Computed values

- dimerized Ge(100)-(2×1), θ(H) = 1 ML, one H on every dimer atom, reaction Ge-H* + Ti(OiPr)4 → Ge-Ti(OiPr)3* + iPrOH (ligand exchange on a hydrogen-ended surface), 1.28 nm² cell: HSE06-D3(BJ)//r2SCAN+rVV10 with a ωB97M-V cluster correction (remark: not checked against measurements) adsorption energy before reaction (negative if bound) -0.96 eV, reaction energy (from the separated reactants to the separated products) -0.03 eV, reaction energy (from the separated reactants to the adsorbed products, before desorption) -0.53 eV, desorption energy of the gaseous product 0.51 eV
- hydroxylated α-cristobalite SiO2(101) with 4.9 single silanols per nm², reaction O-BMe2* + O3 → O-BMe(OOOMe)* (oxidant's insertion; following O-H* + BMe3 → O-BMe2* + CH4; the grafted B is bonded to one O of the surface), 1.63 nm² cell: rev-vdW-DF2//r2SCAN+rVV10 (remark: not checked against measurements) adsorption energy before reaction (negative if bound) -0.24 eV, reaction energy (from the separated reactants to the product, at the best site found) -3.22 eV
- Si0.5Ge0.5(100)-(2×1), with one Cl on each dimer atom, etch step Cl(g) → Cl (on its neighbour Si), with the surface's Ge-Si parted (the first reaction of Cl• near the Ge-Si dimer bond of (*Si)2(*SiCl)GeCl), near the site: one Si atom starts bonded to Cl at 2.04, Ge at 2.38, Ge at 2.39, Ge at 2.46 Å, 1.22 nm² cell: HSE06-D3(BJ)//r2SCAN+rVV10 with a ωB97M-V cluster correction (remark: not checked against measurements; one random arrangement of the alloy; without the halogen atom's spin-orbit coupling) adsorption energy before reaction (negative if bound) -0.19 eV
- Si(100)-(2×1), with one H on each dimer atom, reaction Si-H* + Cu(dmap)2 → Si-Cu(dmap)* + Hdmap (ligand exchange on a hydrogen-ended surface; dmap = 1-dimethylamino-2-propoxo), 1.18 nm² cell: r2SCAN+rVV10 (remark: not checked against measurements) adsorption energy before reaction (negative if bound) -0.66 eV, reaction energy (from the separated reactants to the separated products) 0.42 eV, reaction energy (from the separated reactants to the separated products, at the best site found) 0.07 eV, reaction energy (from the separated reactants to the adsorbed products, before desorption) -0.69 eV, desorption energy of the gaseous product 1.11 eV
- Cl/NH-terminated β-Si3N4(0001) (6.0 Cl/nm², 6.0 NH/nm²), etch step (*N)2(*NH)SiCl + HF(g) → (*N)(*NH)SiClF + *NH (HF breaking the Si-N back bond (to *N)), 1.50 nm² cell: r2SCAN+rVV10 (remark: not checked against measurements) adsorption energy before reaction (negative if bound) -0.18 eV, reaction energy (from the separated reactants to the product) 0.00 eV, reaction energy (from the separated reactants to the product, at the best site found) -0.10 eV